{"compound": "clean monoclinic HfO2(-111) surface after O-to-S exchange at 6.9 sites per nm²", "system": "reaction O(surface) + 1/2 S2(g) → S(surface) + 1/2 O2(g), lateral cell area of 1.31 nm²", "method": "rev-vdW-DF2//r²SCAN+rVV10", "remark": "not checked against measurements; a rebuilt layer, which a real surface needn't reach", "coverage-averaged reaction energy, 0 → this coverage [eV]": 1.96}
{"compound": "vitreous InGaZnO4", "system": "reaction Ga-O + H2 → Ga-H + H-O of one molecule with one Ga-O bond, at one 2.13 Å bond picked for a low transition state, with the attacked Ga bonded to 5 O, and the leaving O to 2 Zn, 1 In and 1 Ga at angles of 93°, 121° and 129° to the bond", "method": "r²SCAN+rVV10", "remark": "a learned potential made the glass; reducing the cations instead may be far more favourable", "ZPE of the transition state minus that of the free gas and the empty glass [eV]": 0.12, "zero-point energy correction to the reaction energy (relative to the free gas and the empty glass) [eV]": 0.23}
{"compound": "O vacancy near the interface of a HfO2 and SiO2 bilayer on Si(001), HfO2 outermost", "system": "0.1 Å into the amorphous HfO2 from interface 2, the first interface of SiO2 with HfO2, at a site bonded to 2 Hf + 1 Si", "method": "TASK", "remark": "one site in one model; one charge is only metastable; the glass itself may hold the carrier; a nearby site is lower; a lower state of another sort isn't counted; not converged with the cell's size; the same calculation in HSE06 missed its lab check", "defect level (0/-1) above EV of silicon [eV]": 1.32}
{"compound": "tetragonal (P42/nmc) HfO2 with Sc on 6.25% of the cation sites and F on 3.12% of the anion sites", "system": "stress-free, one quasi-random Hf30Sc2O62F2 cell", "method": "LDA", "remark": "the same calculation in r2SCAN+rVV10 missed its lab check", "energy relative to the polar orthorhombic Pca2_1 phase [meV per formula unit]": 67.4}
{"compound": "Se-site In in free-standing 2H-MoSe2 single layer", "method": "r²SCAN+rVV10", "remark": "a lower bound, as the guest's own compounds aren't counted; not checked against measurements", "neutral defect formation energy under Mo-rich conditions, with μ_In referenced to solid In [eV]": 1.90, "neutral defect formation energy under Se-rich conditions, with μ_In referenced to solid In [eV]": 2.93}
{"compound": "Ir(111) with one fcc-bound O atom per four top-layer Ir atoms (2×2 periodicity)", "system": "Co atom (in C10H10Co2O4; bonded to 5 C and Co) of reacted dicobalt hexacarbonyl tert-butylacetylene (split into C10H10Co2O4 (on Ir), CO (on Ir and O) and CO2 (with O from the slab, with no bond to the surface)), at a coverage of 0.98/nm²", "method": "RPBE ΔSCF on r²SCAN+rVV10 geometries", "remark": "not checked against measurements; other products may be lower; less sure for a transition metal in a compound", "core-level Co 2p3/2 binding-energy shift (relative to Co bonded to 5 C and Co in gaseous CCTBA, after adding the adsorbate-free surface's work function) [eV]": -2.27}
{"compound": "CCHC(CHC)CHC* fragmentation step giving CCHCCHC* + CHC* on an Ni(111) slab", "method": "rev-vdW-DF2", "remark": "this method missed its lab check", "transition-state energy relative to the adsorbed reactant [eV]": 1.26}
{"compound": "CaPtIn2", "space_group": "Cmcm, no. 63", "system": "r²SCAN meta-GGA geometry, axes labelled b, c, a from longest to shortest", "method": "r²SCAN + Boltzmann transport with a constant mean free path", "remark": "this method missed its lab check; the bands' parts of the mean Hall coefficient nearly cancel, so unequal scattering could change even its sign", "ordinary low-field Hall coefficient RH for B ∥ a at 295 K (negative for electrons) [×10⁻¹⁰ m³/C]": 0.386, "normal Hall coefficient at 295 K (low field along b, negative for n-type conduction) [×10⁻¹⁰ m³/C]": 2.51, "ordinary Hall coefficient R0 in the low-field limit (T = 295 K, H ∥ c, negative for electrons) [×10⁻¹⁰ m³/C]": -2.08, "ordinary Hall effect (OHE) coefficient averaged over orientations at 295 K (weak field, negative for electrons) [×10⁻¹⁰ m³/C]": 0.271}